Relaxed structures from a DFT study of the reaction Ge-S + H2 → Ge-H + H-S of one molecule with one Ge-S bond in amorphous GeS2

They can include metastable forms, forms that only their symmetry keeps from distorting, and reference structures, such as a clean host or a free molecule. Many lattices were held, and may come from another functional. Learned potentials proposed many of the starting structures, and made any amorphous part.

A cell of the film with the gas or its products, at a minimum along the reaction's path (34 Ge, 2 H and 68 S atoms), relaxed in r2SCAN+rVV10:
104
Lattice="14.2272 -0.506 -0.2694 -0.4962 14.2241 -0.0402 -0.2698 -0.0432 13.937" pbc="T T T"
Ge 9.928 1.476 0.185
Ge 12.768 3.175 0.228
Ge 2.478 8.861 0.214
Ge 6.87 1.424 0.312
S 8.564 10.066 0.714
S 13.576 1.164 0.797
S 4.754 1.536 0.883
S -0.111 5.367 1.135
S 8.663 6.311 1.112
S 11.82 8.573 1.248
S 10.908 3.237 1.428
Ge 11.007 6.072 1.525
S 5.737 8.076 1.522
S 5.483 11.833 1.636
S 8.305 1.055 1.875
Ge 7.967 8.215 1.884
S 5.37 4.92 2.047
S -0.293 12.113 2.096
S 2.666 9.403 2.398
Ge 4.866 9.847 2.479
Ge 4.533 2.952 2.606
S 2.332 2.582 2.735
Ge 12.583 10.146 2.748
S 2.1 6.191 3.654
S 10.725 10.927 3.678
Ge 1.204 11.349 3.727
S 11.393 6.236 3.838
Ge 5.937 12.207 3.771
S 13.611 3.422 3.931
S 12.022 0.16 3.959
S 8.098 12.61 3.955
Ge 6.197 4.855 4.138
S 8.313 8.466 4.063
Ge 1.606 4.086 4.203
S 8.39 4.664 4.381
S -0.261 9.623 4.37
S 4.655 13.846 4.511
S 5.537 2.774 4.581
S 5.332 10.227 4.614
Ge 9.433 6.629 4.687
Ge 11.447 12.476 5.095
Ge 13.09 1.68 5.224
S 5.411 6.499 5.429
Ge 3.218 6.124 5.58
S 13.406 11.916 6.018
S 8.316 1.185 6.062
Ge 8.159 13.198 6.091
S 2.551 4.087 6.232
S 0.717 1.33 6.426
S 11.489 2.383 6.594
Ge 4.823 13.374 6.679
S 9.486 7.379 6.829
S 2.479 7.774 6.9
S 2.942 12.232 6.918
S 10.111 12.556 6.914
S 13.035 5.84 6.978
S 13.553 13.582 7.226
S 6.6 12.138 7.273
S 7.063 3.961 7.565
Ge 7.221 1.769 7.891
Ge 12.417 3.904 7.928
S 5.148 0.919 8.034
Ge 11.202 6.597 8.01
S 5.714 8.433 8.226
Ge 3.783 7.464 8.67
S 10.718 4.7 9.132
S 3.898 5.278 9.081
S 0.774 10.978 9.104
Ge 2.66 12.163 9.111
S -0.195 3.285 9.259
S 11.986 8.252 9.343
Ge 6.007 4.635 9.413
S 8.584 9.403 9.434
S 8.508 1.298 9.684
S 2.583 -0.1 10.029
Ge 6.913 8.08 10.061
S 4.577 11.526 10.093
S 7.512 5.948 10.42
S 2.628 8.334 10.367
S 5.289 2.923 10.678
Ge 10.325 8.834 10.707
S 0.265 11.134 11.083
S 13.407 -0.167 11.188
Ge 7.079 1.771 11.301
Ge -0.32 4.007 11.341
S -0.034 6.196 11.3
Ge 4.098 9.709 11.271
Ge 0.553 13.335 11.399
S 11.914 3.1 12.014
S 5.979 8.767 11.957
S 10.907 10.551 12.048
S 9.745 7.413 12.332
S 6.46 -0.011 12.47
S 1.356 3.084 12.477
H 5.119 5.516 12.833
H 5.849 5.435 12.958
S 7.833 2.986 13.075
Ge 0.27 1.242 13.192
S 3.271 10.504 13.181
Ge 0.494 6.556 13.411
S 1.234 13.823 13.478
Ge 10.085 9.218 13.643
S 0.055 8.733 13.674
S 2.708 6.68 13.805

A cell of the film after the reaction (34 Ge, 2 H and 68 S atoms), relaxed in r2SCAN+rVV10:
104
Lattice="14.2272 -0.506 -0.2694 -0.4962 14.2241 -0.0402 -0.2698 -0.0432 13.937" pbc="T T T"
Ge 9.779 1.619 0.242
Ge 12.84 3.146 0.209
Ge 2.483 8.867 0.214
Ge 6.417 1.806 0.39
S 8.535 10.036 0.695
S 13.612 1.127 0.782
S -0.04 5.338 1.106
S 8.66 6.274 1.102
S 11.811 8.596 1.257
S 4.62 1.076 1.443
S 10.991 3.281 1.413
Ge 11.017 6.061 1.521
S 5.724 8.029 1.554
S 5.425 11.81 1.585
S 8.094 1.941 1.788
Ge 7.959 8.184 1.872
S 5.193 4.758 2.077
S -0.288 12.134 2.079
S 2.662 9.393 2.405
Ge 4.866 9.833 2.483
Ge 12.545 10.201 2.721
Ge 4.36 2.827 2.811
S 2.158 2.576 2.926
S 10.67 11.029 3.574
S 2.013 6.248 3.681
Ge 1.173 11.355 3.732
Ge 5.878 12.274 3.701
S 11.334 6.201 3.847
S 8.017 12.816 3.801
S 11.968 0.243 3.921
S 13.497 3.522 4
S 8.328 8.478 4.043
Ge 6.09 4.851 4.15
Ge 1.486 4.173 4.303
S 8.293 4.675 4.346
S -0.335 9.669 4.377
S 4.571 13.888 4.472
S 5.369 10.287 4.597
Ge 9.375 6.611 4.691
S 5.373 2.85 4.788
Ge 11.389 12.543 5.027
Ge 13.016 1.731 5.234
S 5.349 6.571 5.37
Ge 3.157 6.211 5.593
S 8.246 1.285 5.989
S 13.327 11.959 5.982
Ge 8.102 13.308 5.97
S 2.428 4.225 6.328
S 0.655 1.358 6.394
Ge 4.767 13.425 6.633
S 11.441 2.377 6.662
S 9.43 7.329 6.85
S 10.025 12.617 6.817
S 2.475 7.888 6.908
S 2.919 12.234 6.88
S 13.004 5.834 6.981
S 6.578 12.223 7.179
S 13.474 13.619 7.196
S 7.153 4.005 7.618
Ge 7.168 1.79 7.851
S 5.074 0.99 7.972
Ge 12.408 3.905 7.96
Ge 11.178 6.593 8.022
S 5.708 8.533 8.212
Ge 3.79 7.541 8.664
S 3.932 5.347 9.042
S 0.756 10.967 9.04
Ge 2.619 12.186 9.067
S -0.163 3.281 9.23
S 10.739 4.716 9.197
S 11.973 8.27 9.324
Ge 6.047 4.745 9.402
S 8.601 9.497 9.428
S 8.408 1.085 9.589
S 2.492 -0.077 9.946
Ge 6.905 8.21 10.052
S 4.526 11.615 10.105
S 2.638 8.373 10.378
S 7.488 6.083 10.453
S 5.401 3.067 10.743
Ge 10.329 8.873 10.7
S 0.228 11.119 11.016
S 13.381 -0.165 11.183
Ge 7.226 1.928 11.253
Ge -0.227 3.979 11.321
S 0.057 6.166 11.272
Ge 4.074 9.787 11.273
Ge 0.51 13.319 11.343
S 12.015 3.066 11.99
S 5.981 8.896 11.953
S 10.914 10.573 12.062
S 8.682 3.352 12.314
S 9.76 7.431 12.313
S 1.43 3.023 12.454
S 6.586 0.328 12.639
H 7.738 3.975 13.051
Ge 0.298 1.206 13.173
S 3.222 10.546 13.183
Ge 0.555 6.537 13.387
S 1.242 13.761 13.412
Ge 10.086 9.224 13.641
H 5.828 3.11 13.668
S 0.063 8.698 13.671
S 2.769 6.704 13.777

A cell of the film with the gas or its products, at a minimum along the reaction's path (34 Ge, 2 H and 68 S atoms), relaxed in r2SCAN+rVV10:
104
Lattice="13.929 0.1517 0.3745 0.147 13.489 0.2666 0.3714 0.2651 14.7419" pbc="T T T"
Ge 6.372 1.23 0.496
Ge 8.836 6.401 0.567
S 1.33 10.78 0.691
S 3.181 2.821 0.914
S 12.074 2.104 1.177
S 4.78 5.775 1.563
S 10.124 7.95 1.565
Ge 2.747 6.663 1.671
S 13.221 8.444 2.314
S 8.409 5.178 2.403
Ge 1.118 9.458 2.446
S 1.253 0.881 2.586
S 6.144 1.769 2.665
S 1.411 5.226 2.745
Ge 12.983 1.142 2.989
S 11.933 5.133 3.008
S 3.038 8.447 2.954
Ge 10.107 6.402 3.182
S 7.104 8.653 3.243
S 12.006 12.68 3.339
Ge 13.521 6.587 3.493
S 4.844 11.685 3.906
S 8.151 12.22 3.872
Ge 6.263 13.408 4.129
S 0.981 10.605 4.348
Ge 6.751 10.56 4.332
S 3.482 3.012 4.422
S 6.127 7.267 4.42
Ge 1.69 1.734 4.607
S 11.041 10.035 4.947
Ge 12.807 11.372 4.943
S 12.392 1.827 5.056
S 9.741 6.92 5.333
S 13.863 3.149 5.58
S 13.547 7.175 5.658
S 6.016 0.791 5.938
Ge 11.556 8.086 5.907
H 9.32 0.347 5.989
S 2.323 13.356 5.968
H 9.627 1.014 6.125
S 5.743 4.615 6.305
Ge 3.676 3.791 6.499
Ge 6.195 8.081 6.532
S 7.136 10.073 6.481
S 2.072 5.348 6.66
Ge 4.004 0.421 6.836
S 4.043 8.559 6.963
S 13.254 11.502 7.301
S 9.421 3.791 7.962
Ge 3.015 6.894 7.979
S 3.519 2.228 8.085
S 11.487 8.195 8.138
S 7.368 7.06 8.157
S 4.514 11.999 8.163
Ge 6.096 5.251 8.41
Ge 11.672 10.352 8.52
S 9.71 11.299 8.64
S 1.329 7.975 9.009
S 7.935 0.479 9.204
S 11.717 0.734 9.165
S 12.616 4.35 9.357
Ge 8.328 2.619 9.53
S 4.202 5.75 9.453
Ge 13.396 12.668 9.473
S 1.377 13.383 9.745
Ge 10.47 4.455 9.826
Ge 2.988 11.76 9.777
S 6.439 3.698 9.964
Ge 10.028 13.008 10.118
Ge 2.427 9.409 10.342
S 1.62 4.525 10.415
S 12.873 10.716 10.387
S 9.67 6.417 10.489
S 4.458 8.645 10.722
S 9.741 2.861 11.227
Ge 13.432 4.559 11.434
S 7.378 9.968 11.463
S 4.203 12.257 11.626
S 3.65 2.176 12.035
Ge 5.228 10.287 12.005
S 13.015 6.626 12.168
S 1.288 9.812 12.246
S 10.292 12.559 12.215
Ge 2.633 4.132 12.342
S 12.801 2.629 12.428
Ge 10.802 6.738 12.387
S 4.283 5.543 12.806
S 10.57 8.911 12.804
Ge 8.066 12.766 13.172
Ge 8.418 9.34 13.375
S 1.081 4.382 13.958
S 10.316 5.272 13.989
Ge 2.615 9.539 14.033
S 1.371 0.581 14.109
Ge 3.445 1.472 14.125
S 6.852 3.511 14.228
S 7.463 7.479 14.197
S 4.824 9.868 14.153
Ge 14.013 2.557 14.312
S 2.077 7.442 14.519
S 8.68 0.691 14.705
Ge 4.935 4.507 14.683
S 8.425 10.996 14.76
S 5.222 13.54 14.88

A cell of the film with the gas or its products, at a minimum along the reaction's path (34 Ge, 2 H and 68 S atoms), relaxed in r2SCAN+rVV10:
104
Lattice="13.929 0.1517 0.3745 0.147 13.489 0.2666 0.3714 0.2651 14.7419" pbc="T T T"
Ge 6.29 1.234 0.567
Ge 8.965 6.432 0.633
S 1.8 10.902 0.667
S 3.084 2.823 0.965
S 12.11 2.104 1.212
S 4.805 5.747 1.64
S 10.171 8.052 1.671
Ge 2.841 6.726 1.845
S 13.408 8.808 2.312
S 12.131 12.192 2.256
S 1.262 0.561 2.475
S 8.514 5.221 2.475
Ge 1.535 9.699 2.474
Ge 12.974 0.636 2.663
S 6.016 1.774 2.733
S 1.414 5.389 2.917
S 12.036 5.341 3.005
S 3.232 8.487 3.163
Ge 10.141 6.504 3.28
S 7.223 8.721 3.321
Ge 13.556 6.806 3.576
Ge 12.714 10.629 3.719
S 4.902 11.651 4.004
S 8.179 12.322 4.098
S 0.779 10.812 4.237
Ge 6.233 13.441 4.24
S 3.051 2.894 4.402
S 6.132 7.336 4.388
Ge 6.836 10.593 4.47
Ge 1.467 1.342 4.57
H 8.612 2.415 4.673
S 12.195 0.89 4.754
S 11.007 10.229 5.046
H 8.915 2.09 5.272
S 9.798 6.91 5.445
S 13.405 2.391 5.467
S 13.557 7.496 5.671
S 5.881 0.919 5.994
Ge 11.494 8.243 5.999
S 2.328 13.084 6.008
S 5.431 4.596 6.136
Ge 3.384 3.727 6.446
Ge 6.165 8.032 6.549
S 7.154 10.006 6.61
S 1.856 5.341 6.738
Ge 3.904 0.396 6.887
S 4.002 8.48 6.944
S 13.433 11.448 7.611
S 3.203 2.195 8.042
S 9.427 3.888 7.982
Ge 2.961 6.833 7.999
S 7.33 6.838 8.048
Ge 5.968 5.086 8.248
S 11.485 8.194 8.211
S 4.625 12.105 8.336
Ge 11.891 10.308 8.787
S 9.872 11.17 8.894
S 8.159 0.426 9.071
S 1.356 7.973 9.081
S 11.908 0.636 9.355
Ge 8.358 2.574 9.449
S 12.54 4.392 9.383
S 4.191 5.68 9.432
S 6.294 3.386 9.642
Ge 13.542 12.468 9.623
Ge 10.4 4.526 9.889
Ge 3.084 11.758 9.915
S 1.459 13.297 10.01
Ge 10.187 12.99 10.213
Ge 2.545 9.387 10.349
S 1.602 4.476 10.415
S 9.649 6.5 10.606
S 4.594 8.602 10.633
S 12.906 10.635 10.766
S 9.603 2.939 11.252
Ge 13.41 4.582 11.427
S 7.535 9.911 11.489
S 4.31 12.126 11.791
Ge 5.38 10.165 11.996
S 3.719 2.24 12.092
S 13.071 6.672 12.141
S 1.432 9.678 12.308
S 12.705 2.688 12.425
Ge 2.604 4.151 12.359
Ge 10.875 6.79 12.446
S 10.309 12.691 12.368
S 4.178 5.627 12.903
S 10.679 8.944 12.956
Ge 8.074 12.791 13.22
Ge 8.515 9.355 13.449
S 1.324 0.59 13.974
S 1.041 4.383 13.961
Ge 2.814 9.488 14.035
Ge 3.393 1.489 14.149
S 10.486 5.319 14.086
S 5.023 9.546 14.113
Ge 13.955 2.568 14.271
S 6.762 3.516 14.289
S 7.588 7.463 14.261
Ge 4.845 4.51 14.737
S 8.604 0.701 14.81
S 2.03 7.533 14.797
S 8.428 11.012 14.825
S 5.145 13.545 14.941

A cell of the film with the gas or its products, at a minimum along the reaction's path (34 Ge, 2 H and 68 S atoms), relaxed in r2SCAN+rVV10:
104
Lattice="13.929 0.1517 0.3745 0.147 13.489 0.2666 0.3714 0.2651 14.7419" pbc="T T T"
Ge 6.243 1.265 0.536
Ge 8.79 6.413 0.617
S 1.458 10.845 0.775
S 3.043 2.852 0.898
S 11.988 2.335 0.99
S 4.691 5.779 1.621
S 10.04 8.002 1.602
Ge 2.669 6.691 1.741
S 13.14 8.529 2.199
S 1.051 0.823 2.523
S 8.327 5.24 2.475
Ge 1.031 9.494 2.474
S 11.975 12.615 2.572
Ge 12.775 1.126 2.685
S 5.961 1.821 2.695
S 1.241 5.253 2.672
S 11.812 5.214 3.038
S 2.887 8.426 3.107
Ge 10.008 6.493 3.254
S 7.104 8.781 3.302
Ge 13.403 6.688 3.414
S 4.77 11.712 3.994
S 8.062 12.376 4.041
Ge 6.117 13.489 4.201
S 0.689 10.722 4.285
S 3.131 3.045 4.408
S 6.013 7.418 4.395
Ge 6.714 10.658 4.439
Ge 1.375 1.698 4.548
Ge 12.538 11.607 4.466
S 11.99 1.834 4.691
S 10.866 10.175 4.879
S 13.475 3.068 5.383
S 9.712 7.032 5.409
S 13.494 7.355 5.554
H 12.49 12.692 5.554
Ge 11.517 8.284 5.856
S 5.77 0.956 5.963
S 2.105 13.367 5.964
S 5.462 4.673 6.182
Ge 3.4 3.842 6.468
Ge 6.123 8.114 6.546
S 7.076 10.102 6.58
S 1.87 5.458 6.714
Ge 3.764 0.507 6.838
S 3.978 8.598 7.016
H 13.124 12.197 7.047
S 9.394 3.889 7.88
S 13.703 11.277 7.859
Ge 2.944 6.931 8.02
S 3.199 2.299 8.066
S 7.31 6.966 8.072
S 11.618 8.17 8.134
S 4.376 12.095 8.141
Ge 5.977 5.196 8.284
S 9.899 11.277 8.665
Ge 11.779 10.22 8.867
S 8.092 0.46 8.976
S 1.323 8.033 9.14
S 11.878 0.598 9.23
S 12.547 4.44 9.266
Ge 8.327 2.617 9.379
S 4.176 5.763 9.446
S 6.316 3.508 9.701
Ge 10.405 4.526 9.773
Ge 3.051 11.78 9.902
Ge 13.488 12.494 9.876
Ge 10.095 13.032 10.14
S 1.402 13.32 10.161
S 1.593 4.572 10.342
Ge 2.496 9.432 10.442
S 9.6 6.464 10.513
S 4.508 8.618 10.799
S 12.786 10.588 10.839
S 9.664 2.898 11.129
Ge 13.395 4.611 11.328
S 7.45 9.944 11.499
S 4.4 12.266 11.639
S 3.613 2.214 12.011
S 12.957 6.643 12.139
Ge 5.313 10.261 12.057
S 12.772 2.666 12.266
Ge 2.601 4.181 12.278
S 1.378 9.895 12.338
S 10.246 12.677 12.266
Ge 10.75 6.728 12.414
S 4.242 5.583 12.805
S 10.569 8.889 12.901
Ge 8.001 12.787 13.22
Ge 8.425 9.345 13.44
S 1.033 4.432 13.859
S 1.266 0.624 14.024
S 10.271 5.277 14.032
Ge 3.344 1.512 14.098
Ge 2.701 9.595 14.118
Ge 13.947 2.623 14.166
S 7.427 7.498 14.243
S 4.913 9.895 14.215
S 6.744 3.543 14.273
S 2.1 7.511 14.554
Ge 4.825 4.544 14.71
S 8.555 0.708 14.781
S 8.433 11.028 14.797
S 5.106 13.578 14.892

A cell of the film after the reaction (34 Ge, 2 H and 68 S atoms), relaxed in r2SCAN+rVV10:
104
Lattice="13.929 0.1517 0.3745 0.147 13.489 0.2666 0.3714 0.2651 14.7419" pbc="T T T"
Ge 6.242 1.272 0.536
Ge 8.777 6.402 0.612
S 1.421 10.85 0.771
S 3.039 2.85 0.898
S 11.974 2.302 0.981
S 4.68 5.784 1.618
S 10.042 7.985 1.584
Ge 2.659 6.701 1.734
S 13.127 8.532 2.208
S 1.04 0.816 2.523
S 8.322 5.232 2.471
Ge 1.012 9.506 2.483
S 11.985 12.583 2.618
Ge 12.761 1.105 2.69
S 5.969 1.83 2.695
S 1.241 5.26 2.677
S 11.814 5.207 3.03
S 2.885 8.444 3.087
Ge 10.007 6.484 3.243
S 7.138 8.799 3.302
Ge 13.396 6.688 3.415
S 4.802 11.719 3.994
S 8.093 12.397 4.063
Ge 6.141 13.501 4.206
S 0.698 10.709 4.311
S 3.122 3.038 4.398
S 6.015 7.446 4.374
Ge 6.748 10.673 4.443
Ge 1.368 1.684 4.547
Ge 12.55 11.632 4.548
S 11.979 1.838 4.689
S 10.871 10.18 4.908
S 13.472 3.059 5.384
S 9.705 7.023 5.397
S 13.481 7.341 5.559
H 12.498 12.705 5.632
Ge 11.505 8.279 5.857
S 5.787 0.97 5.965
S 2.128 13.357 5.955
S 5.456 4.681 6.165
Ge 3.399 3.84 6.453
Ge 6.137 8.117 6.531
S 7.092 10.103 6.584
S 1.87 5.458 6.706
Ge 3.777 0.512 6.826
S 3.988 8.599 6.998
H 0.442 10.142 7.786
S 13.544 11.301 7.753
S 9.391 3.884 7.867
Ge 2.953 6.931 7.999
S 3.205 2.302 8.056
S 7.311 6.959 8.059
S 11.622 8.131 8.138
S 4.395 12.1 8.137
Ge 5.974 5.191 8.27
S 9.83 11.199 8.727
S 8.089 0.449 8.95
Ge 11.727 10.174 8.893
S 1.325 8.06 9.107
S 11.855 0.527 9.164
S 12.542 4.432 9.264
Ge 8.322 2.607 9.362
S 4.176 5.771 9.437
S 6.309 3.497 9.678
Ge 10.399 4.52 9.764
Ge 13.473 12.438 9.842
Ge 3.057 11.783 9.887
Ge 10.071 13.002 10.136
S 1.381 13.301 10.089
S 1.585 4.595 10.345
Ge 2.494 9.444 10.444
S 9.586 6.456 10.505
S 4.495 8.617 10.808
S 12.767 10.563 10.848
S 9.657 2.887 11.114
Ge 13.387 4.607 11.328
S 7.431 9.947 11.508
S 4.38 12.27 11.641
S 3.599 2.219 12.004
S 12.938 6.638 12.14
Ge 5.295 10.265 12.068
S 12.77 2.656 12.256
Ge 2.589 4.186 12.281
S 1.365 9.904 12.332
S 10.24 12.699 12.267
Ge 10.729 6.721 12.408
S 4.232 5.583 12.807
S 10.55 8.882 12.896
Ge 7.997 12.786 13.229
Ge 8.408 9.34 13.446
S 1.016 4.426 13.861
S 1.265 0.618 14.019
S 10.246 5.264 14.02
Ge 3.339 1.514 14.093
Ge 2.677 9.601 14.123
Ge 13.937 2.612 14.164
S 7.41 7.494 14.246
S 4.891 9.904 14.224
S 6.74 3.548 14.27
S 2.082 7.514 14.549
Ge 4.819 4.545 14.71
S 8.552 0.708 14.782
S 8.424 11.024 14.802
S 5.106 13.585 14.888

A cell of the film after the gas was taken out (34 Ge and 68 S atoms), relaxed in r2SCAN+rVV10:
102
Lattice="13.929 0.1517 0.3745 0.147 13.489 0.2666 0.3714 0.2651 14.7419" pbc="T T T"
Ge 6.363 1.229 0.496
Ge 8.84 6.405 0.571
S 1.34 10.787 0.686
S 3.176 2.822 0.912
S 12.073 2.11 1.176
S 4.779 5.773 1.561
S 10.132 7.953 1.566
Ge 2.748 6.666 1.667
S 13.226 8.455 2.311
S 8.413 5.185 2.408
Ge 1.127 9.464 2.44
S 1.25 0.873 2.582
S 6.122 1.761 2.665
S 1.412 5.236 2.749
S 3.048 8.452 2.945
Ge 12.979 1.129 2.977
S 11.94 5.138 3.007
Ge 10.114 6.406 3.184
S 7.128 8.648 3.25
S 12.012 12.661 3.318
Ge 13.522 6.598 3.491
S 4.853 11.664 3.903
S 8.158 12.227 3.885
Ge 6.258 13.397 4.125
S 0.987 10.602 4.348
Ge 6.769 10.556 4.336
S 3.461 3.011 4.424
S 6.119 7.275 4.413
Ge 1.679 1.721 4.606
S 11.044 10.034 4.948
Ge 12.813 11.366 4.934
S 12.377 1.795 5.046
S 9.746 6.917 5.336
S 13.841 3.12 5.585
S 13.549 7.183 5.657
S 6.012 0.788 5.93
Ge 11.557 8.088 5.912
S 2.326 13.343 5.962
S 5.726 4.615 6.305
Ge 3.662 3.786 6.502
Ge 6.197 8.075 6.532
S 7.142 10.064 6.487
S 2.058 5.342 6.675
Ge 4.003 0.416 6.832
S 4.042 8.551 6.959
S 13.253 11.501 7.303
S 9.413 3.803 7.972
Ge 3.013 6.89 7.982
S 3.509 2.219 8.083
S 11.492 8.196 8.143
S 7.369 7.048 8.154
S 4.521 11.999 8.163
Ge 6.089 5.245 8.41
Ge 11.671 10.353 8.526
S 9.711 11.3 8.644
S 1.332 7.977 9.012
S 7.953 0.486 9.181
S 11.723 0.734 9.163
S 12.607 4.356 9.361
Ge 8.326 2.624 9.539
S 4.202 5.753 9.459
Ge 13.401 12.668 9.471
S 1.382 13.381 9.745
Ge 10.462 4.464 9.835
Ge 2.994 11.759 9.776
S 6.423 3.683 9.959
Ge 10.034 13.012 10.12
Ge 2.436 9.408 10.34
S 1.617 4.527 10.412
S 12.876 10.718 10.39
S 9.666 6.428 10.498
S 4.467 8.646 10.721
S 9.733 2.871 11.238
Ge 13.429 4.564 11.434
S 7.385 9.968 11.464
S 4.209 12.259 11.625
S 3.648 2.179 12.033
Ge 5.234 10.289 12.003
S 13.016 6.631 12.169
S 1.295 9.814 12.243
S 10.294 12.573 12.22
Ge 2.631 4.136 12.339
S 12.796 2.636 12.428
Ge 10.804 6.745 12.392
S 4.282 5.546 12.805
S 10.574 8.917 12.812
Ge 8.066 12.771 13.176
Ge 8.421 9.343 13.379
S 1.08 4.387 13.955
S 10.317 5.275 13.992
Ge 2.62 9.542 14.03
S 1.365 0.584 14.103
Ge 3.44 1.473 14.122
S 6.848 3.509 14.227
S 7.466 7.485 14.204
S 4.83 9.867 14.15
Ge 14.011 2.563 14.309
S 2.078 7.446 14.516
S 8.673 0.692 14.713
Ge 4.933 4.506 14.68
S 8.427 11.001 14.762
S 5.216 13.54 14.874

A cell of the film with the gas or its products, at a minimum along the reaction's path (34 Ge, 2 H and 68 S atoms), relaxed in r2SCAN+rVV10:
104
Lattice="13.929 0.1517 0.3745 0.147 13.489 0.2666 0.3714 0.2651 14.7419" pbc="T T T"
S 8.285 0.466 0.243
Ge 8.775 6.325 0.42
Ge 6.328 1.303 0.635
S 12.034 2.16 0.918
S 3.124 2.841 0.93
S 1.387 10.86 0.873
S 10.062 7.839 1.452
S 4.73 5.827 1.648
Ge 2.692 6.725 1.732
S 13.187 8.418 2.088
S 8.339 5.039 2.207
Ge 0.942 9.46 2.54
S 1.075 0.781 2.57
S 1.308 5.22 2.624
Ge 12.804 1.097 2.729
S 11.854 12.653 2.749
S 6.003 1.881 2.774
S 11.879 5.062 2.788
Ge 10.017 6.257 3.03
S 2.836 8.436 3.151
Ge 13.402 6.571 3.302
S 7.215 8.873 3.277
S 4.886 11.756 4.06
S 8.174 12.465 4.127
S 10.734 9.834 4.184
S 6.045 7.545 4.324
Ge 6.214 13.545 4.272
S 3.125 3.026 4.425
S 0.465 10.619 4.404
Ge 6.847 10.721 4.47
Ge 12.277 11.392 4.527
Ge 1.385 1.66 4.601
S 12.011 1.844 4.706
S 9.636 6.763 5.17
S 13.498 3.053 5.428
S 13.332 7.209 5.438
Ge 11.335 8.167 5.512
S 5.83 1.029 6.018
S 5.473 4.733 6.097
S 2.131 13.353 6.051
S 11.723 12.43 6.449
Ge 3.431 3.879 6.455
Ge 6.234 8.136 6.506
S 7.224 10.107 6.592
S 1.944 5.524 6.762
Ge 3.818 0.547 6.859
S 4.105 8.62 7.059
S 9.6 3.911 7.747
S 11.28 8.631 7.689
S 7.452 6.925 7.958
Ge 11.616 10.801 7.953
S 3.244 2.351 8.072
Ge 3.098 6.938 8.071
Ge 6.088 5.185 8.188
S 4.483 12.147 8.166
S 8.362 0.467 8.919
S 13.7 10.841 9.009
S 11.971 0.782 9.242
Ge 8.52 2.649 9.249
S 12.741 4.48 9.236
S 1.48 7.957 9.256
S 6.452 3.415 9.49
S 4.366 5.767 9.457
S 10.097 11.03 9.52
Ge 10.577 4.615 9.636
Ge 13.73 12.874 9.664
Ge 3.152 11.819 9.913
S 1.584 13.477 10.221
S 9.85 6.613 10.277
Ge 10.257 13.116 10.322
S 1.724 4.563 10.37
Ge 2.569 9.468 10.502
S 4.578 8.676 10.903
S 9.786 3.045 11.029
Ge 13.516 4.617 11.333
S 7.497 10.1 11.563
S 4.463 12.338 11.667
S 3.753 2.218 12.039
Ge 5.358 10.343 12.148
S 12.887 2.653 12.241
S 13.069 6.629 12.193
Ge 2.704 4.165 12.312
Ge 10.848 6.788 12.272
S 1.384 9.999 12.34
S 10.481 13.103 12.463
S 4.324 5.582 12.848
S 10.653 8.924 12.845
Ge 8.526 9.395 13.442
Ge 8.201 12.886 13.355
S 10.198 5.247 13.744
S 1.114 4.396 13.879
S 1.399 0.599 14.022
Ge 3.465 1.507 14.121
S 7.431 7.563 14.145
Ge 14.045 2.575 14.155
Ge 2.667 9.672 14.162
S 6.818 3.557 14.322
S 4.883 10.025 14.297
S 2.187 7.544 14.506
H 12.069 11.262 14.458
Ge 4.895 4.558 14.761
S 8.628 11.047 14.842
H 12.704 11.172 14.838
S 5.234 13.592 14.945

A cell of the film with the gas or its products, at a minimum along the reaction's path (34 Ge, 2 H and 68 S atoms), relaxed in r2SCAN+rVV10:
104
Lattice="13.929 0.1517 0.3745 0.147 13.489 0.2666 0.3714 0.2651 14.7419" pbc="T T T"
Ge 8.796 6.321 0.531
Ge 6.324 1.276 0.633
S 1.278 10.792 0.802
S 3.137 2.825 0.935
S 12.078 2.104 1.078
S 4.727 5.804 1.607
S 10.082 7.847 1.55
Ge 2.68 6.678 1.689
S 13.18 8.374 2.202
S 8.354 5.066 2.335
Ge 0.987 9.425 2.529
S 1.198 0.757 2.586
S 1.342 5.186 2.675
S 6.072 1.841 2.78
Ge 12.921 1.042 2.87
S 11.883 5.04 2.918
S 2.913 8.42 3.045
S 11.946 12.601 3.001
Ge 10.047 6.278 3.15
S 7.238 8.78 3.297
Ge 13.438 6.528 3.406
S 4.932 11.717 4.022
S 8.226 12.38 4.07
Ge 6.283 13.486 4.256
S 3.319 3.015 4.421
S 6.108 7.444 4.38
S 0.664 10.54 4.436
Ge 6.875 10.657 4.443
S 10.844 9.86 4.486
Ge 1.592 1.636 4.607
Ge 12.476 11.337 4.761
S 12.233 1.761 4.893
S 9.689 6.777 5.303
S 13.72 3.026 5.507
S 13.421 7.145 5.55
Ge 11.437 8.113 5.71
S 5.971 0.928 6.026
S 2.337 13.296 5.979
S 5.641 4.659 6.227
Ge 3.573 3.832 6.473
Ge 6.251 8.12 6.539
S 7.238 10.091 6.579
S 2.039 5.449 6.68
S 12.269 12.279 6.801
Ge 3.955 0.479 6.876
S 4.114 8.611 7.026
S 9.483 3.798 7.915
S 11.479 8.484 7.907
Ge 3.071 6.933 8.007
S 3.381 2.296 8.076
S 7.427 6.992 8.093
Ge 6.091 5.232 8.329
Ge 11.708 10.665 8.253
S 4.594 12.136 8.284
S 8.04 0.479 9.083
S 1.414 7.991 9.078
S 9.716 11.02 9.164
S 11.807 0.51 9.302
S 12.651 4.32 9.33
Ge 8.376 2.63 9.47
S 4.271 5.781 9.463
S 6.426 3.609 9.822
Ge 10.502 4.516 9.775
S 1.499 13.447 9.77
Ge 3.066 11.832 9.881
S 13.204 10.596 9.962
H 11.669 1.413 10.316
Ge 9.908 12.914 10.31
S 1.671 4.528 10.393
S 9.768 6.508 10.402
Ge 2.492 9.467 10.387
Ge 13.51 12.645 10.708
S 4.489 8.656 10.843
S 9.748 2.933 11.195
Ge 13.479 4.582 11.399
S 7.405 10.027 11.587
S 4.285 12.275 11.741
S 3.724 2.182 12.054
Ge 5.247 10.296 12.135
S 13.045 6.63 12.163
H 13.159 12.8 12.183
Ge 2.679 4.13 12.325
S 1.296 9.889 12.272
S 12.829 2.647 12.377
Ge 10.827 6.762 12.361
S 10.274 12.808 12.419
S 4.302 5.554 12.833
S 10.595 8.916 12.859
Ge 8.02 12.765 13.412
Ge 8.453 9.334 13.464
S 1.095 4.371 13.908
S 10.277 5.243 13.892
S 1.392 0.564 14.051
Ge 3.457 1.481 14.139
Ge 2.578 9.597 14.111
S 7.44 7.47 14.191
Ge 14.043 2.539 14.267
S 6.821 3.521 14.305
S 4.796 9.904 14.277
S 2.089 7.47 14.494
Ge 4.901 4.529 14.736
S 8.626 0.671 14.93
S 8.498 10.958 14.899
S 5.206 13.562 14.993
